Calculated properties

Within B3LYP-D4/C-PCM, the first TS of Si-N bond scission by HF in aqueous solution (Si(NH2)3-NH2 cluster model of silicon nitride) (2 further explicit waters, etchant at 1 mol/L, associative path; at this point: Si-F forms) is found to have a Si–N distance to the leaving group of 1.732 Å, a magnitude of the imaginary vibrational frequency of 160 cm-1, a bond-forming Si–F distance of 2.292 Å and a ∠(incoming group···central atom–leaving group) of 177 degrees.
Within ωB97X-D3(BJ), an intermediate of the gas-phase reaction Hf(N(CH3)2)3Cp + cyclo[NHSiH2NHSiH2] → Hf(NHSiH2NHSiH2N(CH3)2)(N(CH3)2)2Cp (singlet, with both the old and the new bonds, off the path; second reactant: a molecular model of a silazane ring of two Si; surface modeled: silicon nitride) is found to have a distance between the Si and N atoms that become bonded in the reaction of 1.95 Å and a Si–N Mayer BO (bond made in the reaction) of 0.63.